{"compound": "CuCs₂SbCl₆", "space_group": "Fm-3m", "method": "hybrid DFT (HSE06)", "theoretical direct gap Eg^dir [eV]": 2.83}